According to MACE-MPA-0 (machine-learned potential), Ti2CGe MAX phase (No. 194) (biaxially strained by +1.5% in the (10-10) plane) has an energy relative to the unstrained cell of 5.213 meV/atom and a mean in-plane stress, positive in tension of 4.152 GPa.

At the mBEEF level, Al3BP3As (No. 25) (biaxially strained by +1.5% in the (001) plane) shows an energy relative to the unstrained cell of 4.166 meV/atom and a mean in-plane stress, positive in tension of 2.416 GPa.

According to r2SCAN+D3(BJ), LiSc2TaO6 (R3) (+0.75% biaxial strain in the (0001) plane) has an energy relative to the unstrained cell of 1.311 meV/atom and a mean in-plane stress, positive in tension of 2.444 GPa.

According to r²SCAN, brookite (TiO2) (uniaxially strained by +1.6% along [001], zero transverse strain) has an energy relative to the unstrained cell of 2.620 meV/atom and a uniaxial stress, positive in tension of 4.837 GPa.

At the r²SCAN level, CdAl4As4S (R3m) (+1.5% biaxial strain in the (0001) plane, other dimensions held) shows an energy relative to the unstrained cell of 5.433 meV/atom and a mean in-plane stress, positive in tension of 2.487 GPa.

At the GGA-PBEsol level, zircon-type LuVO4 (I41/amd) (+1% uniaxial strain along [110]) shows an energy relative to the unstrained cell of 0.303 meV/atom and a uniaxial stress, positive in tension of 0.775 GPa.

At the PET-MAD-S 1.6+D3(BJ) (machine-learned potential) level, yttrium gallium fluoride (YGaF6) (No. 225) (biaxially strained by +2% in the (001) plane) shows an energy relative to the unstrained cell of 9.983 meV/atom and a mean in-plane stress, positive in tension of 4.587 GPa.

According to DFT-LDA, Li2CdGeSe2Te2 (Fmm2) (+2% biaxial strain in the (010) plane, other dimensions held) has an energy relative to the unstrained cell of 4.704 meV/atom and a mean in-plane stress, positive in tension of 1.474 GPa.

According to r²SCAN, Sn2SeS3 (R-3m) (+2.4% biaxial strain in the (0001) plane) has an energy relative to the unstrained cell of 8.027 meV/atom and a mean in-plane stress, positive in tension of 2.089 GPa.

At the r²SCAN level, 2H delafossite AgAlO2 (sheared by +1.12% between the [11-20] and [0001] axes) shows an energy relative to the unstrained cell of 0.096 meV/atom and a shear stress of 0.203 GPa.

According to SCAN, scandium gallium aluminum nitride (ScGaAl2N4) (No. 156) (uniaxial [0001] strain of -1.5%) has an energy relative to the unstrained cell of 2.174 meV/atom and a uniaxial stress, positive in tension of -3.834 GPa.

According to GGA-PBEsol, zinc molybdenum nitride (ZnMoN2) (No. 194) (biaxially strained by +1.5% in the (10-10) plane) has an energy relative to the unstrained cell of 6.902 meV/atom and a mean in-plane stress, positive in tension of 7.393 GPa.

At the r²SCAN level, InAlPAs (No. 156) (uniaxial [1-100] strain of -4.5%) shows an energy relative to the unstrained cell of 16.18 meV/atom and a uniaxial stress, positive in tension of -4.631 GPa.

According to optB88-vdW, SiO2 (No. 20) (sheared by +3.6% between the [100] and [010] axes) has an energy relative to the unstrained cell of 0.953 meV/atom and a shear stress of 0.537 GPa.

According to GGA-PBEsol, La2Br4ICl (No. 38) (sheared by +2.4% between the [010] and [100] axes) has an energy relative to the unstrained cell of 1.133 meV/atom and a shear stress of 0.468 GPa.

According to r²SCAN, AlB3P4 (No. 8) (biaxially strained by +1.6% in the (010) plane) has an energy relative to the unstrained cell of 7.394 meV/atom and a mean in-plane stress, positive in tension of 5.390 GPa.